Simulation summary

a-InGaZnO4 (cooling rate 270 K/ps), O atom (bonded to 2 Ga and 1 Zn; 3.15 Å from the defect) at an O vacancy (charge 0; the missing O was bonded to 1 In and 2 Zn; nearest metals Zn at 1.7 Å, Zn at 1.7 Å, In at 2.5 Å, Ga at 3.6 Å and Zn at 3.6 Å) | HSE06 on r2SCAN geometries (remark: such values missed their lab check; a learned potential made the glass) | quadrupole coupling C_Q of ¹⁷O 5.15 MHz